crystal; symmetry; system; method; remark; result
Ga7AlAs8; F-43m, No. 216; Ti_Al, ordered phase of the alloy; DD-RSH-CAM; "spin-orbit coupling matters here, and is left out; less sure for a partly filled d or f shell; this method missed its lab check"; "donor level (+1/0) above Ev 0.21 eV; donor level (+1/0) below Ec 1.50 eV; acceptor level (0/-1) above Ev 1.23 eV; acceptor level (0/-1) below Ec 0.48 eV"
bare monoclinic HfO2(-111); -; ordered monolayer of the thiol C6HF5S (R-SH → RS* + H*, R = pentafluorophenyl, H* on a surface anion), 3.44 molecules per nm², 3 per cell; rev-vdW-DF2; "this kind of calculation missed its lab check; such changes were mostly too negative; protons moved, so the layer isn't quite the equation's product"; work function change upon coating (vacuum level shift, no band bending) 0.45 eV
α-cristobalite SiO2(101) surface with 4.9 single silanol groups per nm²; -; "band of the rock of CH3 bonded to Si (mixed with the antisymmetric Si-C stretch of CH3 bonded to Si; motion of the slab's own bonds; the 3rd highest in wavenumber of 3 such; 2 modes per cell) at the reacting site before the step O-SiMe3* + SiH2Cl2 → O-SiH2Cl* + SiMe3Cl (earlier: SiMe3(NMe2) binds at O-H and loses NMe2 as HNMe2), 1.6 nm² supercell"; DFT (PBEsol); "not checked against measurements; less sure, as it couples to atoms that were held"; infrared intensity I⊥ (per cell, field perpendicular to the surface plane) 0.1 km/mol
non-crystalline Ga-Zn oxide of metal composition Ga:Zn = 1:1; -; "Zn atom (bonded to 4 O; 3.20 Å from the defect) at an O vacancy with one H 2.2 Å away (charge -1; as H on metal; the missing O was bonded to 2 Ga and 2 Zn; the metals nearest to the vacant site are Ga at 1.4 Å, Ga at 1.6 Å, Zn at 2.1 Å, Zn at 2.6 Å and Zn at 2.7 Å)"; r2SCAN meta-GGA; "not checked against measurements; a learned potential made the glass; metals trap two of the electrons; without the cell's charged background, about 0.2 eV higher per unit of positive charge; with the core hole its sign may differ"; "Zn 1s binding energy shift without final-state effects, relative to the Zn average in the defect-free film -0.53 eV; ΔEB(Zn 1s, initial state) with respect to the same site in the defect-free cell 0.21 eV"
β-gallia; C2/m, No. 12; (Be_Ga–V_O) defect complex, charge -1, at a 6-fold site of Ga and a 3-fold site of O, C1 but nearly Cs symmetry, local vibrational mode: the highest of 2; RPBE at r2SCAN's lattice; its lab check passed, but had no case like this; harmonic frequency 895 cm-1
S-for-Cu substitution at the metastable form of the commensurate interface of Al-terminated θ-phase CuAl2(001) with N-terminated WC-structured TaN(0001); -; substituting on the most compressed Cu site, one solute atom per 1.08 nm², matched at 3:15 surface cells, rotated by 15°, TaN strained by 0.1% and -3.7%; r2SCAN meta-GGA; "not checked against measurements; an idealized interface, with no sites tried inside the TaN; the clean interface may be only metastable; a lower structure may exist; the solute relaxes over 1 Å off that site"; segregation energy from its most stable form, off the lattice sites beside an empty Cu site, in bulk CuAl2 (negative if bound) -1.04 eV
ethylcyclopentadienyl (EtCp) adlayer on Ir(100); -; 1.19 nm² surface supercell; rev-vdW-DF2; -; "work function Φ at 3.4 nm⁻² 3.61 eV; mean Bader charge per adsorbate at 3.4 per nm² -0.34 e"
bimolecular gas-phase exchange WF6 + Ga(CH3)3 → W(CH3)F5 + Ga(CH3)2F; -; -; PW6B95-D3(BJ)//ωB97X-D3(BJ); not checked against measurements; enthalpy change from reactants to products at 298 K 37.4 kJ/mol
non-crystalline In-Zn oxide of metal composition In:Zn = 2:1; -; O atom (bonded to 3 In at 2.15 to 2.19 Å), pristine, quenched model 7; r2SCAN with semicore states; "such values missed their lab check; a learned potential made the glass"; electric quadrupole coupling constant C_Q of the O-17 nucleus 2.97 MHz
bare Al(111); -; band of the symmetric Ru-C stretch of CH bonded to two C and Ru (one mode per cell) at the reacting site after the step RuCp2 → Ru(C5H5)* + C5H5*, 1.1 nm² cell; DFT (PBEsol); "not checked against measurements; the product may have lower forms"; infrared intensity I⊥ (per cell, field perpendicular to the surface plane) 0.2 km/mol
reaction Rh(cod)(Cp)* → Rh(Cp)* + cod* on Rh(211) precovered with 11.2 H per nm²; -; 1.78 nm² cell, cod: 1,5-cyclooctadiene; RPBE//rev-vdW-DF2; "an adsorbate's ring lies on the surface, and has nearly left its metal; DFT didn't follow the whole path; the reactant is unbound in this method, so this means little"; ETS − EIS, with the adsorbed reactant as initial state 2.15 eV
wurtzite Al0.86Sc0.14N(0001) film sandwiched between V-terminated VN(111) electrodes under short-circuit conditions; -; monodomain ordered-alloy ferroelectric (zigzag minority-cation chains) 8 cation layers thick, B1 VN constrained to its in-plane lattice, abrupt interfaces; r2SCAN+rVV10; the same calculation in HSE06 missed its lab check; "electron barrier height for polarization directed away from the interface 1.13 eV; electron injection barrier at the electrode to which the polarization points 2.10 eV; Φp (P pointing away from the interface) 2.80 eV; EF − EV at the interface that the polarisation points towards 1.83 eV"
bare Ru(0001) surface; -; "band of the symmetric Ti-Cl stretch of Cl bonded to Ru and Ti (mixed with the Ru-Cl stretch of Cl bonded to Ru and Ti; one mode per cell) at the reacting site before the step TiCl3* → TiCl2* + Cl* (earlier: TiCl4 dissociates at its bond to Cl), 1.0 nm² supercell"; r2SCAN+rVV10; not checked against measurements; infrared intensity I⊥ (per cell, field perpendicular to the surface plane) 11 km/mol
2H-molybdenum(IV) sulfide; -; C_S, net spin moment: 0 μB for charge 0, 1 μB for charge -1; HSE06 hybrid DFT; such values missed their lab check; "photoluminescence linewidth at 0 K for recombination of a conduction-band electron with the defect in charge state 0 0.24 eV; photoluminescence linewidth at 0 K for recombination of a valence-band hole with the defect in charge state -1 0.13 eV"
amorphous In-Ga-Zn oxide (In:Ga:Zn = 2:3:1); -; "Ga atom (neighbours O at 1.84, 1.88 and 1.88 Å; H at 1.54 Å; nearest metal Ga at 2.96 Å; 1.54 Å from the defect) at an O vacancy holding one H (charge -1; as H on metal; the missing O was bonded to 1 In and 2 Ga; nearest metals Ga at 1.7 Å, In at 1.8 Å, Ga at 2.1 Å, Ga at 3.0 Å and Ga at 3.5 Å)"; r2SCAN ΔSCF; "not checked against measurements; a learned potential made the glass; the structure isn't a minimum in HSE06; metals trap two of the electrons, and in HSE06 such forms are almost never as stable as charge +1; includes a lasting rearrangement of the glass; without the cell's charged background, about 0.2 eV higher per unit of positive charge"; XPS chemical shift ΔEb of the Ga 2p level relative to its mean in the defect-free film 0.17 eV
nickel monosilicide; Pnma, No. 62; one Br atom captured by the Ni monovacancy, Br with 5 Ni and 3 Si neighbors, one Si leaving its site to form the antisite Si_Ni; r2SCAN meta-GGA; -; "minimum Br-Ni distance 2.32 angstrom; minimum Br-Si distance 2.76 angstrom; Br offset from the closest perfect-lattice Si position (a vacancy) 0.21 angstrom"